DFT results

According to rev-vdW-DF2, a neutral silicon vacancy in Ge11Si [C2, #5] (supercell size: 48 atoms, chemical potential limit: Si-rich) (remark: doubtful: it includes the strain energy of another functional's geometry) has a defect formation energy of 1.21 eV. According to DFT-PBEsol, a neutral rhodium vacancy (site 3 of 3) in Sr2Rh4CuSb3 [P-4m2, #115] (30-atom supercell, referenced to the pure elements) has a defect formation energy of 0.49 eV. According to PET-OMAD-S (machine-learned potential), a neutral copper vacancy (next to 2 Ag, 5 Al and 5 Cu) in AgCu2Al5 [Cm, #8] (24-atom supercell, referenced to the pure elements) has a defect formation energy of 0.75 eV. According to MACE-MPA-0 (machine-learned potential), a neutral As-on-Ga antisite (site 4 of 4) in InGa4AsSb4 [Cm] (30-atom cell, from the pure elements) has a defect formation energy of 1.10 eV. According to DFT-HSE06, a neutral potassium self-interstitial in KAs4O6Br [P6/mmm, #191] (36-atom supercell, referenced to the pure elements) (remark: doubtful: it includes the strain energy of another functional's geometry) has a defect formation energy of 1.67 eV. According to r²SCAN+SOC, neutral gold on the indium site in Au3In4 [I-43d, #220] (supercell size: 28 atoms, chemical potential limit: Au-rich) has a defect formation energy of 0.01 eV. According to vdW-DF2, a neutral Zn-on-Ga antisite in Sc4RhZnGa2 [R-3m] (32-atom cell, from the pure elements) (remark: doubtful: it includes the strain energy of another functional's geometry) has a defect formation energy of 0.14 eV. At the DFT (LDA) level, a neutral Ir vacancy (site 2 of 2) in WRuIr2O8 [Cmm2] (24-atom cell, from the pure elements) shows a defect formation energy of 1.39 eV. At the DFT-PBEsol level, a neutral Ba interstitial in Ba3CaAu [Pm-3m] (35-atom cell, from the pure elements) (remark: doubtful: a label or description may not fit the structure that was computed) shows a defect formation energy of -0.08 eV. At the DFT-r2SCAN level, a neutral iron vacancy in Ta5Mo4Fe [P4/mmm, #123] (40-atom supercell, referenced to the pure elements) shows a defect formation energy of 2.37 eV. At the DFT-r2SCAN level, a neutral S interstitial in Al2SSe2 [Imm2] (45-atom cell, from the pure elements) shows a defect formation energy of 1.01 eV. At the DFT-PBEsol level, neutral lithium in an interstitial position in BaVAsO6 [P312, #149] (27-atom supercell, referenced to the pure elements) shows a defect formation energy of -2.27 eV. At the DFT-r2SCAN level, neutral titanium on the indium site in TiFe4In [F-43m, #216] (24-atom supercell, referenced to the pure elements) (remark: doubtful) shows a defect formation energy of -0.93 eV. At the WC level, a neutral yttrium vacancy (site 3 of 3) in Y6TaNbO14 [C2/m, #12] (44-atom supercell, referenced to the pure elements) (remark: doubtful: it includes the strain energy of another functional's geometry) shows a defect formation energy of 13.64 eV. According to MS2, neutral silicon on the molybdenum site in NbWMo2Si8 [I4/mmm, #139] (24-atom supercell, referenced to the pure elements) (remark: doubtful: it includes the strain energy of another functional's geometry) has a defect formation energy of 4.93 eV. According to DFT-r2SCAN, a neutral aluminum vacancy (site 4 of 4) in Ga3Al4P6As [R3m, #160] (42-atom supercell, referenced to the pure elements) has a defect formation energy of 5.41 eV.